Computed values

MgMnBi2S4Cl2 (C2/m, No. 12), (010) slab, 3.8 Å film / PBEsol+DMFT (remark: not the ground state) / largest lasting moment of a d shell in the paramagnet 4.825 μB / largest instantaneous moment of a d shell 4.843 μB